Computed values

We ran r2SCAN meta-GGA on Cr5S4 [I4/m, No. 87] (remark: not the ground state; doubtful) and found that its electronic DOS in a window of about ±0.2 eV centered on the Fermi energy is 0.450 states/eV per atom, its spin polarization near the Fermi level is 79.25 % and its highest spin magnetic moment among all atomic sites is 3.676 Bohr magnetons.
We ran HSE06 hybrid DFT on GaAl2N2P [P3m1, No. 156] (uniaxially strained by -2.25% along [11-20]) and found that its electronic DOS in a window of about ±0.2 eV centered on the Fermi energy is 0.040 states/eV per atom.
When TaNb2C2 [Immm, No. 71] is calculated with r2SCAN meta-GGA, the electronic DOS in a window of about ±0.2 eV centered on the Fermi energy is 0.351 states/eV per atom, the ħω_p (directional average) is 4.513 eV and the orientation-averaged ρλ product is 14.33 10⁻¹⁶ Ω m².
We ran DFT (PBEsol) on ScCuZnAl [F-43m, No. 216] and found that its electronic DOS in a window of about ±0.2 eV centered on the Fermi energy is 0.286 states/eV per atom, its average Fermi velocity is 8.103 10⁵ m/s, its Voigt–Reuss–Hill shear modulus is 52.35 GPa, its isotropic Young's modulus in the Voigt–Reuss–Hill (VRH) scheme is 135.1 GPa, its second-order elastic constant C11 is 146.7 GPa and its second-order elastic constant C12 is 87.32 GPa.
When Sc3Ru2Si [P4/mmm, No. 123] is calculated with HISS, the electronic DOS in a window of about ±0.2 eV centered on the Fermi energy is 0.298 states/eV per atom.
When TiGaN2 [R3m, No. 160] is calculated with r2SCAN meta-GGA, the electronic DOS in a window of about ±0.2 eV centered on the Fermi energy is 0.319 states/eV per atom.
When MnFe2Si [Fm-3m, No. 225] (biaxial ε∥ = +1.6%, (110) plane) is calculated with PBEsol+SOC, the electronic DOS in a window of about ±0.2 eV centered on the Fermi energy is 0.997 states/eV per atom, the highest spin magnetic moment among all atomic sites is 2.456 Bohr magnetons and the max. abs. orbital moment on a single atom is 0.013 Bohr magnetons.
We ran r2SCAN meta-GGA on NbTi2Ru [P4/mmm, No. 123] and found that its electronic DOS in a window of about ±0.2 eV centered on the Fermi energy is 0.828 states/eV per atom, its average Fermi velocity is 3.979 10⁵ m/s, its ħω_p (directional average) is 5.049 eV, its basal-plane Drude plasma energy ħω_p is 5.634 eV, its bare c-axis plasma frequency ωp,c is 3.606 eV and its orientation-averaged ρλ product is 9.060 10⁻¹⁶ Ω m².
We ran rSCAN on CaZrCo2 [P4/mmm, No. 123] (keeping the CaZrIr2 lattice) and found that its electronic DOS in a window of about ±0.2 eV centered on the Fermi energy is 0.763 states/eV per atom, its spin polarization near the Fermi level is -26.70 % and its highest spin magnetic moment among all atomic sites is 1.358 Bohr magnetons.
We ran BLYP on BaVN3 [Cmcm] (at 4 GPa) and found that its electronic DOS in a window of about ±0.2 eV centered on the Fermi energy is 0.167 states/eV per atom.
We ran SCAN+rVV10 on Zr5Al2 [C2/m] (at 6 GPa) and found that its electronic DOS in a window of about ±0.2 eV centered on the Fermi energy is 0.836 states/eV per atom.
When BaNiSn2 [R-3m, No. 166] (keeping the BaPdSn2 lattice) is calculated with r2SCAN+SOC, the electronic DOS in a window of about ±0.2 eV centered on the Fermi energy is 0.404 states/eV per atom and the average Fermi velocity is 5.314 10⁵ m/s.
When ordered Ba0.5Ca0.5NiSi [P4mm, No. 99] is calculated with HSE06 hybrid DFT, the electronic DOS in a window of about ±0.2 eV centered on the Fermi energy is 0.463 states/eV per atom, the Voigt–Reuss–Hill shear modulus is 21.03 GPa, the isotropic Young's modulus in the Voigt–Reuss–Hill (VRH) scheme is 50.94 GPa, the second-order elastic constant C11 is 85.32 GPa, the second-order elastic constant C12 is 8.37 GPa and the second-order elastic constant C13 is 19.09 GPa.
When HfSeTe [P3m1, No. 156] (at 1.5 GPa) is calculated with r2SCAN+D3(BJ)-ATM+SOC, the electronic DOS in a window of about ±0.2 eV centered on the Fermi energy is 0.201 states/eV per atom.
When MoRu3Si4 [R3] is calculated with WC, the electronic DOS in a window of about ±0.2 eV centered on the Fermi energy is 0.629 states/eV per atom.
We ran DFT (PBEsol) on Cu2HgSnSeTe3 [Cm] and found that its electronic DOS in a window of about ±0.2 eV centered on the Fermi energy is 0.090 states/eV per atom, its Voigt–Reuss–Hill shear modulus is 19.59 GPa, its isotropic Young's modulus in the Voigt–Reuss–Hill (VRH) scheme is 52.41 GPa, its Poisson's ratio νH in the Hill approximation is 0.338, its aggregate compressional wave velocity VP is 3.451 km s⁻¹ and its transverse sound velocity vt of the polycrystalline aggregate is 1.708 km s⁻¹.